We ran r2SCAN on BaCoZnGa2 (P4/mmm) and found that its C_abs/V of a small sphere in water (400–700 nm) is 11 μm²/μm³ and its C_abs/V of a small sphere in water (700–1350 nm) is 3.0 μm²/μm³. We ran r2SCAN on TiV2B2 (P4/mbm) and found that its C_abs/V of a small sphere in water (400–700 nm) is 12 μm²/μm³ and its C_abs/V of a small sphere in water (700–1350 nm) is 5.4 μm²/μm³.